Q: What does r²SCAN give for Pt2Au3 in R-3m (at 8 GPa)?
A: The relative volume change is -3.570 %.

Task: estimate the r²SCAN result for Ta5CN4 in R-3m (at 1.5 GPa).
Answer: relative volume change -0.445 %

Q: What does r²SCAN give for W6PtRh in P4/mmm (at 4.5 GPa)?
A: The relative volume change is -1.387 %.

Q: What does HSE06+D3 give for OCl$_2$ in I4$_1$/amd (at 1 GPa)?
A: The relative volume change is -12.70 %.

Task: estimate the r²SCAN result for TiCuAgF$_8$ in P3m1 (at 16 GPa).
Answer: relative volume change -11.83 %

Q: What does r²SCAN give for MgNi$_4$Ga$_3$ in R$\bar{3}$m (at 8 GPa)?
A: The relative volume change is -4.640 %.

Q: What does r²SCAN give for 33R-SiC in R3m (at 8 GPa)?
A: The relative volume change is -3.248 %.

Task: estimate the r²SCAN result for Mg$_2$RhAl$_3$ in R$\bar{3}$m (at 15 GPa).
Answer: relative volume change -11.13 %

Q: What does r²SCAN give for Mn$_2$RuGa in P4/mmm (at 4 GPa)?
A: The relative volume change is -2.446 %.

Q: What does r²SCAN give for In$_5$GaSb$_6$ in P3m1 (at 2 GPa)?
A: The relative volume change is -4.040 %.

Q: What does r²SCAN give for In$_2$SbAs in P$\bar{6}$m2 (at 3 GPa)?
A: The relative volume change is -4.379 %.

Task: estimate the HSE06+D3 result for TiP$_2$O$_6$F$_2$ in P$\bar{3}$ (at 1.5 GPa).
Answer: relative volume change -5.330 %

Task: estimate the HSE result for Fr4K2ICl5 in P-3m1 (at 4 GPa).
Answer: relative volume change -17.71 %

Task: estimate the HSE06+D3 result for beta-GaS in P63/mmc (at 2 GPa).
Answer: relative volume change -5.993 %

Q: What does r2SCAN+D3(BJ) give for InGa$_7$Se$_7$S in P3m1 (at 3 GPa)?
A: The relative volume change is -7.274 %.

Task: estimate the GGA-PBEsol result for Gd$_2$MoO$_6$ in I$\bar{4}$2m (at 16 GPa).
Answer: relative volume change -9.666 %

Task: estimate the r²SCAN result for PbMgSSe in R3m (at 6 GPa).
Answer: relative volume change -7.821 %

Q: What does r²SCAN give for Sc$_4$RuCo in I422 (at 6 GPa)?
A: The relative volume change is -5.491 %.

Task: estimate the HSE06+D3 result for ZnGa2S4 in P-3m1 (at 2 GPa).
Answer: relative volume change -5.346 %

Q: What does r²SCAN give for Y$_7$LuC$_3$N in R3m (at 3 GPa)?
A: The relative volume change is -3.791 %.

Task: estimate the r²SCAN result for Mg$_3$PN$_3$ in P6$_3$/mmc (at 6 GPa).
Answer: relative volume change -4.959 %

Task: estimate the r²SCAN result for Ti$_3$MoPd$_2$ in P$\bar{3}$m1 (at 12 GPa).
Answer: relative volume change -5.839 %

Q: What does r2SCAN+D3(BJ) give for Bi$_3$InS$_6$ in R3m (at 1.5 GPa)?
A: The relative volume change is -3.760 %.

Task: estimate the r²SCAN result for BaAg2CuF8 in I-4 (at 10 GPa).
Answer: relative volume change -10.62 %

Task: estimate the r²SCAN result for Hf$_4$Ru$_3$Zn in P4/mmm (at 6 GPa).
Answer: relative volume change -3.078 %

Task: estimate the HSE result for CsZnCdBO3Cl2 in R3 (at 1 GPa).
Answer: relative volume change -3.672 %

Task: estimate the r²SCAN result for W$_8$Pt in I4/mmm (at 16 GPa).
Answer: relative volume change -4.569 %

Q: What does r²SCAN give for AuAlTeSe in P4mm (at 2 GPa)?
A: The relative volume change is -2.536 %.

Task: estimate the GGA-PBEsol result for Pt$_3$Mn$_4$ in R3 (at 10 GPa) (remark: not the ground state; doubtful: the cells may be in different spin or electronic states, so their differences needn't come from the stated change).
Answer: relative volume change -13.52 %

Task: estimate the GGA-PBEsol result for Ni2MnGa in I4/mmm (at 15 GPa).
Answer: relative volume change -6.703 %

Task: estimate the r²SCAN result for AgCu2Bi4 in R-3m (at 3 GPa).
Answer: relative volume change -4.073 %

Q: What does r²SCAN give for Zr$_6$MnSn$_2$ in P$\bar{6}$2m (at 2 GPa)?
A: The relative volume change is -1.721 %.